Within DD-RSH-CAM, a strontium atom occupying a dysprosium lattice site (Sr_Dy) in bixbyite Dy2O3 (substitutional site 8a, coordination number 6 with O ligands, mean bond length at the site 2.28 Å) (remark: a further charge may be stable; this method missed its lab check) is found to have a maximum stable charge state of 1 e and a q_min (lowest stable charge state) of -1 e.
A surface O atom (bonded to 2 Hf, and to Ti of the adsorbate; 0.5 Å below the adsorbate-free surface's top heavy atom) beside intact adsorbed TiI4 on hydroxylated (-111) surface of monoclinic HfO2 with 2.3 terminal and 2.3 bridging OH groups per nm² (areal coverage of 0.76 per square nanometer) was studied in PBEsol ΔSCF on r²SCAN+rVV10 geometries (remark: its lab check passed, but had no case like this; a bond of the surface opens), where its E_B(O 1s) (adsorbate-free surface E_vac = 0, calibrated to one experimental line) equals 536.02 eV and its O 1s relative binding energy (substrate line set to zero) equals 0.67 eV.
Within rev-vdW-DF2//r²SCAN+rVV10, the reaction C2H5* + H* → C2H6(g) (recombinative desorption) at two top atoms that face each other across a trough (In-C2H5 and N-H) on otherwise clean InN(10-10) (1.61 nm² cell) (remark: r2SCAN+rVV10 missed its lab check on barriers) is found to have a forward barrier from the beginning of the reaction path of 1.54 eV and a backward barrier from the adsorbed products of 0.73 eV.
Within r2SCAN, the 11 O atoms (those within 4 Å of the defect) at an O vacancy (charge +2; the missing O was bonded to 3 In and 1 Ga; nearest metals In at 2.4 Å, Ga at 2.5 Å, In at 2.5 Å, In at 2.6 Å and Ga at 3.3 Å) in amorphous In-Ga oxide (In:Ga = 2:1) (remark: not checked against measurements; a learned potential made the glass; includes a lasting rearrangement of the glass; without the cell's charged background, about 0.2 eV higher per unit of positive charge) is found to have a site-averaged initial-state O 1s CLBE shift relative to the same sites without the defect of 0.23 eV.
The carbon interstitial (C_i) in WSi2 [I4/mmm, No. 139] (alternative low-energy configuration, C coordinated to 2 W and 4 Si, 1.61 Å from the closest W site of the defect-free lattice) was studied in r2SCAN (remark: rough, from a coarse k-mesh), where its defect relaxation volume equals 12.1 Å³.
Within rev-vdW-DF2 with spin-orbit coupling, GaSe 4-layer slab, AbbA/BccB/CbbC/AccA stacking (site order: bottom to top, uppercase = anion) (remark: not checked against measurements) is found to have a contribution of layer 1 from the bottom to the conduction band minimum of 21 %, a contribution of layer 2 from the bottom to the conduction band minimum of 29 %, a contribution of layer 3 from the bottom to the conduction band minimum of 29 % and a contribution of layer 4 from the bottom to the conduction band minimum of 21 %.
Within TASK, an O vacancy plus N close to the interface between Al2SiO5 and the (0001) face of GaN (GaN(0001)/a-Al2SiO5, Ga face, interface 1, distance 0.8 Å into a-Al2SiO5) (remark: one site in one model; a metastable level in HSE06; the glass itself may hold the carrier; the same calculation in HSE06 missed its lab check) is found to have a trap energy E_T − E_V for the +1/0 transition, with respect to the GaN valence band of 0.12 eV.
A Cl atom (bonded to Nb; Cl-Nb 2.26 Å) of intact adsorbed NbCl5 on α-cristobalite SiO2 (101) with silanol number α_OH = 4.9 nm⁻² (single silanols) (areal coverage of 0.61 per square nanometer) was studied in r²SCAN ΔSCF on r²SCAN+rVV10 geometries (remark: not checked against measurements), where its Cl 2p3/2 core-level shift vs. the mean of the 5 Cl atoms bonded to Nb in gas-phase NbCl5 equals -0.54 eV, its initial-state contribution to the Cl 2p3/2 core-level shift relative to Cl bonded to Nb in gaseous NbCl5, a mean over 5 such atoms equals 0.14 eV and its final-state effect on the Cl 2p3/2 BE shift, referenced to Cl bonded to Nb in the gas-phase NbCl5 molecule (average of 5 such atoms) equals -0.68 eV.
Within r²SCAN+rVV10, a 5-atom In cluster on Si(111), with one CH3 on each top Si atom (lowest form found, unreacted with the surface) (remark: this method missed its lab check) is found to have an energy gain per atom on clustering of isolated adatoms (positive if clustering is favourable) of 1.26 eV, an energy cost of splitting off one atom as an isolated adatom of 1.68 eV, a cluster binding energy per atom with respect to atoms in vacuum (> 0 if bound) of 1.53 eV and a binding energy relative to separate adsorbed clusters of 3 and 2 atoms (positive if bound) of 2.25 eV.
S at a subsurface interstitial site of Sc-terminated ScSi(010) (c < a < b, 1.7 S nm⁻², lowest-energy site between 2.15 and 4.3 Å below the surface) was studied in rev-vdW-DF2 (remark: metastable, as a structure with a displaced host atom lies over 1 eV lower), where its lowest of three vibrational eigenfrequencies with only the S atom free to move equals 286 1/cm, its intermediate frequency among the three frozen-host vibrational modes of the sulfur atom equals 311 1/cm and its highest of three vibrational eigenfrequencies with only the S atom free to move equals 381 1/cm.
Within HSE06, the nitrogen-scandium pair (N_i–Sc_Ga) in GaN (charge +1, spin 1, about Cs symmetry, nucleus: Ga with 4 N at 1.90 to 1.98 Å, 2.71 Å from the atom with the most spin, mean of 2 alike) (remark: the isotropic part lacks core polarization) is found to have an A_iso(⁶⁹Ga) of 55.4 MHz and a dipolar hyperfine coupling T(⁶⁹Ga) (A∥ = A_iso + 2T) of 11.6 MHz.
The zinc-tin pair (Zn_Ga–Sn_In) in InGaZnO4 [P2/m, No. 10] (ordered-cation cell, In site, coordination number 6 (O), d_avg = 2.19 Å, M = 1 μB (q = +1), M = 0 μB (q = 0)) was studied in HSE06 (remark: such barriers missed their lab check, and real ones can be far lower), where its classical thermal barrier for electron capture from the 1D configuration-coordinate model, starting charge state +1 equals 0.47 eV.
Within HISS, Ge on Al's site in alpha-Al2O3 [R-3c] (net spin 0 μB at charge -1 and 1 μB at charge -2) (remark: one charge is never the lowest (negative U); this method missed its lab check) is found to have a (-2/-1) double acceptor level above the valence band of 8.42 eV and a (-2/-1) double acceptor level below the conduction band of 1.03 eV.
one B atom on free-standing monolayer 1H-MoS2 with O in place of one S of the upper face was studied in r²SCAN+rVV10 (remark: r2SCAN+rVV10 missed the one such barrier measured; bonds of the sheet break open), where its E_TS for permeation (relative to the free atom) equals -1.59 eV and its penetration TS energy referenced to an adatom on the defect-free sheet equals 1.21 eV.
Within ωB97X-D3(BJ), the gas-phase reaction of the precursor Rh(C2H4)2(acac) with the co-reactant H2O, giving RhH(C2H4)2(acac)(OH) by oxidative addition (acac: acetylacetonate) is found to have a Mayer bond order of the product's new rhodium–hydrogen bond of 0.72.
One impact of a neutral 25 eV Ar atom on (110) face of tungsten, initially clean, with 7.1 Cl per nm² added (incident at 0° to the surface normal, trajectory 1.48 Å from Cl (height 1.9 Å above the top) and 0.57 Å from a top-level W, 0 K slab, depth zero at the host's highest atom and increasing inward) was studied in r²SCAN molecular dynamics (remark: one trajectory, not a mean), where its ΔE_pot at 44 fs equals 12.19 eV, its ΔE_pot at 70.7 fs equals 7.62 eV, its ΔE_pot at 95.7 fs equals 9.16 eV, its ΔE_pot at 119.5 fs equals 10.49 eV, its ΔE_pot at 143.2 fs equals 11.85 eV and its ΔE_pot at 186 fs equals 9.66 eV.
Within HSE06, O on P's site next to O on P's site in zinc-blende InP [F-43m] (charge +1, spin 1/2, about Cs symmetry, nucleus: O with 3 In at 2.21 Å, part of the defect, 3.05 Å from the atom with the most spin) (remark: this charge is never the stable one) is found to have an isotropic hyperfine parameter a for ¹⁷O of -48.1 MHz, an anisotropic ¹⁷O hyperfine coupling constant b (A∥ = a + 2b) of -5.41 MHz, a ¹⁷O quadrupole coupling constant of 5.17 MHz, an asymmetry of the EFG tensor of 0.00, a Voronoi atomic spin population ρ of 0.056 electrons and a s-projected spin magnetization within the atom's PAW sphere of 0.006 electrons.
Within rev-vdW-DF2, atomic H adsorbed on Al/Ni-terminated NiAl(110) precovered with 1.2 iPr-amd per nm² (1.64 nm² cell, iPr-amd: N,N'-diisopropylacetamidinate) is found to have a d(H_ads–Ni_surf), shortest of 1.70 angstrom.
Within ωB97M-V/SMD//B3LYP-D4 with no outer waters, the aqueous [Zr(C3H7NO2)(OH)4(H2O)] complex (distorted octahedral, singlet, ligand bound by 1 carboxyl O, protonated at amine N; ligand, in any protonation state: β-alaninate) is found to have an energy of the highest occupied molecular orbital of -10.136 eV, a lowest unoccupied molecular orbital (LUMO) energy (state may be diffuse) of 0.661 eV, a Gibbs energy of solvation in a continuum solvent of -284.4 kJ/mol and a molecular dipole moment of 25.12 D.
A potassium atom occupying an aluminum lattice site (K_Al) in In3AlAs4 [P-43m, No. 215] (alloy with ordered site occupancies) was studied in HSE06 (remark: a charge may not be stable), where its zero-phonon line energy E_ZPL for capture of a hole by the defect with charge -1 equals 0.52 eV, its Franck–Condon relaxation energy on hole trapping by the -1 charge state equals 0.50 eV and its ΔE_b (classical, nonradiative hole capture, q = -1) equals 0.00 eV.
cod adsorbed on Al/Cu-terminated η2-CuAl(001) (axes b < c < a) (cod: 1,5-cyclooctadiene) was studied in r²SCAN+rVV10//rev-vdW-DF2 (remark: the same calculation in rev-vdW-DF2 missed its lab check on binding energies), where its adsorption free energy in the harmonic approximation at 200 °C and 10 Pa equals -0.01 eV, its adsorption free energy in the harmonic approximation at 300 °C and 10 Pa equals 0.28 eV and its adsorption free energy in the harmonic approximation at 400 °C and 10 Pa equals 0.55 eV.
Within HISS, Co on B's site in BN [F-43m] (net spin 2 μB at charge 0 and 3 μB at charge -1) (remark: such barriers missed their lab check, and real ones can be far lower) is found to have a hole capture barrier from Marcus theory (initial charge state -1) of 1.28 eV.
Within PBEsol, wurtzite ZnO doped with La (8.33% of cation sites), charge-compensated by cation vacancies (4.17% of cation sites) (unstressed, one Zn42La4O48 SQS, uniform polarity inversion across the flat-layer hexagonal state) (remark: not checked against measurements) is found to have a ΔE_sw (switching barrier) of 123.2 meV per formula unit, an energy offset of the reversed-polarization state from the starting state, without dopant migration of 15.9 meV per formula unit and a spontaneous polarisation along c, taken as half the switched charge of 88.1 μC/cm².
The oxygen-nitrogen pair (O_C–N_C) in 4H-SiC (h and k C sites, moment 1 μB for q = 0 and 0 μB for q = -1, metastable structure for q = -1) was studied in HISS (remark: one charge is never the lowest (negative U); such values missed their lab check), where its spectral width of the emission at T = 0 K (h⁺ capture, initial q = -1) equals 0.49 eV.
Within HSE06, Co on Sn's site in rutile SnO2 [P42/mnm] (in its lowest form at each charge) (remark: the spin is unsure; not checked against measurements) is found to have a (0/+1) donor level above the valence band of 0.14 eV, a pressure dependence of the (+1/0) level above E_V, d(E_T − E_V)/dP of -1 meV/GPa and a pressure coefficient of E_C − ε(+1/0) of 56 meV/GPa.
Within r²SCAN+rVV10, a vacuum-separated ZrO2 (001) slab containing 6 cation planes and constructed from the non-centrosymmetric orthorhombic structure (space group Pca2_1) (polar c axis, 1×2 cell, 2 OH⁻ on the P+ face and 2 H⁺ on the P− face, 2 Sm_Zr + 1 V_O per 53 Å² cell, Sm in the outermost cation layer of the P− face) (remark: this method missed its lab check; the doped film is only metastable with the dopants in the middle; includes a rearrangement of a face with the dopants in the middle) is found to have a samarium segregation energy relative to the mid-slab position, negative values favorable of -0.444 eV per Sm.
An O atom (bonded to 1 In and 3 Zn at 1.95 to 2.17 Å) in amorphous In-Zn-O with In:Zn = 1:2 (undefected host, quenched structure no. 7) was studied in LAK on r²SCAN geometries (remark: such values missed their lab check; a learned potential made the glass), where its nuclear quadrupole coupling constant C_Q of ¹⁷O equals -1.90 MHz.
hydrogen atom on rhodium (111) at a MeCp precoverage of 2.5 per nm² (lateral cell area: 1.57 nm²) was studied in optB88-vdW//rev-vdW-DF2 (remark: the same calculation in rev-vdW-DF2 missed its lab check on clean surfaces; the clean surface's cell may differ in width), where its E_ads − E_ads(clean surface), positive if weaker equals 0.11 eV.
Within rev-vdW-DF2 on r²SCAN+rVV10 geometries, one Cl2 molecule on freestanding 1H-MoS2 monolayer with a Mo-centred vacancy complex that removes all six bonded S (remark: r2SCAN+rVV10 missed its lab check on the few such cases measured; the empty opening is metastable; one such state, which may not be the lowest) is found to have an E(dissociated, chemisorbed) − E(free gas + sheet) of -6.56 eV.
An N atom (bonded to 2 C, and to Ti of the surface) of intact adsorbed pyridine on bare anatase TiO2(101) (coverage 0.86 per nm²) was studied in r²SCAN on r²SCAN+rVV10 geometries, where its ground-state QTAIM charge of N equals -1.35 e, its Bader charge of N with the core hole (hole charge included) equals -1.21 e and its increase in the adsorbate's Bader electron population with the core hole (an overestimate of the charge transfer) equals 0.15.
Within r²SCAN+rVV10, W-site Si paired with a neighbouring Se vacancy in free-standing ML 2H-WSe2 (remark: not checked against measurements) is found to have a formation energy when neutral (from diamond-structure Si, bcc W and solid Se) of 4.93 eV.
Within PBEsol, the band of the umbrella of CH3 bonded to N (mixed with the antisymmetric deformation of CH3 bonded to N; 7 modes per cell) at the reacting site after the step Hf(NMe2)4 → Hf(NMe2)3* + NMe2* on AlN(10-10) (bare) (A_cell = 0.9 nm²) (remark: not checked against measurements; the product may have lower forms) is found to have an IR band intensity per simulation cell (electric field along the surface normal) of 3.3 km/mol.